{"formula": "ZnBeGe2N4", "sg": "Pc", "xc": "r²SCAN+rVV10", "shear modulus [GPa]": 126, "Young's modulus [GPa]": 312}